DFT results

When the reaction F* + HfCl4 → Cl* + HfFCl3 on amorphous HfO2 with 6.7 F per nm² (1.19 nm² cell, gas at 10 Pa) is calculated with transition-state theory on HSE06-D3(BJ)//r²SCAN+rVV10 (remark: r2SCAN+rVV10 missed its lab check on sticking probabilities; includes a rearrangement of the surface; one patch of a glass that a learned potential made; the product can fall back, so it assumes a further step that takes 1 s; the saddle may be that of another motion; the slab has a lower form), the log₁₀ of the net reaction rate per surface site (s⁻¹) at 150 °C, side reactions ignored is -1.5, the log₁₀ of the net reaction rate per surface site (s⁻¹) at 250 °C, side reactions ignored is -0.6, the log₁₀ of the net reaction rate per surface site (s⁻¹) at 350 °C, side reactions ignored is 2.3 and the log₁₀ of the net reaction rate per surface site (s⁻¹) at 450 °C, side reactions ignored is 3.8.
We ran transition-state theory on r²SCAN+rVV10 on the reaction [C4H9Si]H* + HfCl4 → [C4H9Si]HfCl3* + HCl at a full inhibitor layer of butylsilane (bound by SiH3(nBu) → SiC4H10* + H2; 6.3 per nm²), less one molecule per cell, on Ru(0001) (clean surface) (1.57 nm² cell, gas at 10 Pa) (remark: not checked against measurements; from a constrained structure, not a true saddle; the reference layer relaxed to a lower form; the top may be a constrained point on the way into the layer; with estimated vibrations) and found that its log10 of the frequency factor for reaction of the adsorbed molecule in s⁻¹ at 250 °C is 12.4 and its decadic logarithm of the rate coefficient in s⁻¹ for reaction out of the adsorbed state at 250 °C is -12.6.
We ran rev-vdW-DF2//r²SCAN+rVV10 on the reaction O-H* + Ru(PhEt)(Et-chd) → O-Ru(PhEt)(Et-chd·H)* (Ru(PhEt)(Et-chd) = (1-ethyl-1,4-cyclohexadiene)(ethylbenzene)ruthenium) on TiN(111) + 1 ML O (next-layer N sites) + 1/3 ML H (on O) (0.93 nm² cell) (remark: r2SCAN+rVV10 missed its lab check on barriers; a higher saddle may lie on the way; crowded by its periodic images) and found that its activation barrier from the adsorbed state is 1.75 eV.
When the reaction Ru(chd)(CO)2* + H2 → Ru(chd)(CO)(H2)* + CO on amorphous Al₂O₃ surface with 7.2 OH per nm², after dissociative adsorption Ru(chd)(CO)₃ → Ru(chd)(CO)₂* + CO (1.11 nm² cell, gas at 10 Pa) is calculated with transition-state theory on rev-vdW-DF2//r²SCAN+rVV10 (remark: not checked against measurements; one patch of a glass that a learned potential made; the ligand could probably leave far faster unaided; the slab has a lower form), the decadic logarithm of the rate coefficient in s⁻¹ for reaction out of the adsorbed state at 250 °C is -4.5.
When HfCl4 adsorbed on a full inhibitor layer of benzoic acid (bound by PhCOOH → C7H5O2* + ½ H2; 2.0 per nm²), less one molecule per cell, on bare W(110) (1.48 nm² cell) is calculated with optB88-vdW//r²SCAN+rVV10 (remark: not checked against measurements), the E_ads of the molecule (negative = bound) is -3.18 eV.
We ran transition-state theory on optB88-vdW//r²SCAN+rVV10 on the reaction [C6H5O]* + HfCl4 → Cl* + [C6H5O]HfCl3 at a full inhibitor layer of phenol (bound by phenol → C6H5O* + ½ H2; 4.7 per nm²), less one molecule per cell, on Cu(111) (clean surface) (1.48 nm² cell, gas at 10 Pa) (remark: not checked against measurements; no saddle was found; the products lie above the transition state; with estimated vibrations) and found that its log10 of the reaction probability per impingement at T = 250 °C is 0.0.
We ran transition-state theory on r²SCAN+rVV10 on the reaction Mo(CO)6 → Mo(CO)5* + CO at a full inhibitor layer of octylphosphonic acid (bound by OctPO3H2 + NH2* → PC8H18O3* + NH3; 4.3 per nm²) on amorphous Si3N4 with 4.3 NH2 and 4.3 NH per nm² (1.16 nm² cell, gas at 10 Pa) (remark: not checked against measurements; from a constrained structure, not a true saddle; its edge-sharing tetrahedra may be unusually reactive; one patch of a glass that a learned potential made; other bonds change too; the final products' energy is unknown; the slab has a lower form; with estimated vibrations) and found that its log₁₀ of the net reaction rate per surface site (s⁻¹) at 150 °C, side reactions ignored is -97.0, its log₁₀ of the net reaction rate per surface site (s⁻¹) at 250 °C, side reactions ignored is -78.5 and its log₁₀ of the net reaction rate per surface site (s⁻¹) at 350 °C, side reactions ignored is -65.9.
We ran transition-state theory on r²SCAN+rVV10 on the reaction MoOCl4 → MoOCl3* + Cl* (opening one of the surface's Si-O bonds) on α-cristobalite SiO₂(101) surface with 4.9 Cl atoms per nm² (1.63 nm² cell, gas at 10 Pa) (remark: this method missed its lab check on sticking probabilities; a lower path may exist; with estimated vibrations) and found that its log10 of the frequency factor for reaction of the adsorbed molecule in s⁻¹ at 250 °C is 11.4 and its decadic logarithm of the rate coefficient in s⁻¹ for reaction out of the adsorbed state at 250 °C is -21.8.
We ran transition-state theory on r²SCAN+rVV10 on the reaction Hf(NO3)4 → HfN2O7* + NO2* + NO3* (in which further bonds part too) on distorted bare cubic TaN(100) surface (1.54 nm² cell, gas at 10 Pa) (remark: this method missed its lab check on sticking probabilities; a lower, reacted state exists; a structure isn't fully relaxed; an upper limit; its electronic state is in doubt; no saddle was found; other bonds change too; the ideal slab's distortion is peculiar to this cell) and found that its log₁₀ of the net reaction rate per surface site (s⁻¹) at 150 °C, side reactions ignored is 4.1, its log₁₀ of the net reaction rate per surface site (s⁻¹) at 250 °C, side reactions ignored is 4.0, its log₁₀ of the net reaction rate per surface site (s⁻¹) at 350 °C, side reactions ignored is 4.0 and its log₁₀ of the net reaction rate per surface site (s⁻¹) at 450 °C, side reactions ignored is 4.0.
When the initial uptake of (1-ethyl-1,4-cyclohexadiene)(ethylbenzene)ruthenium with no inhibitor on bare Ru(0001) versus bare amorphous HfO2 (precursor at 10 Pa) is calculated with transition-state theory on optB88-vdW//r²SCAN+rVV10 (no better than guessing on published processes) (remark: r2SCAN+rVV10 missed its lab check on sticking probabilities; first steps on ideal surfaces, not a film's selectivity; one patch of a glass that a learned potential made; this approach missed its lab check on selectivity; uptake on Ru(0001) may be too high; uptake on bare HfO2 is rough), the log10 of the uptake rate on Ru(0001) over that on bare HfO₂ at 150 °C is 0.0 and the log10 of the uptake rate on Ru(0001) over that on bare HfO₂ at 350 °C is 2.1.
When MoO2Cl2 adsorbed on a full inhibitor layer of ethanol (bound by EtOH + OH* → C2H5O* + H2O; 3.4 per nm²) on amorphous MoO₃ slab with a surface OH density of 4.1 per nm², modeling the native oxide on molybdenum (1.46 nm² cell, gas at 10 Pa) is calculated with transition-state theory on optB88-vdW//r²SCAN+rVV10 (remark: not checked against measurements; one patch of a glass that a learned potential made; with estimated vibrations), the log10(equilibrium coverage) of the molecularly adsorbed species at 400 °C, as a fraction of sites and with reactions neglected is -7.8.
We ran rev-vdW-DF2//r²SCAN+rVV10 on tricarbonyl(trimethylenemethane)ruthenium adsorbed on a full inhibitor layer of aniline (bound by aniline → C6H6N* + ½ H2; 3.9 per nm²), less one molecule per cell, on Mo(110)-(2×1)-O (0.5 ML, threefold hollow sites) (1.82 nm² cell) (remark: not checked against measurements) and found that its E_ads of the molecule (negative = bound) is -0.48 eV.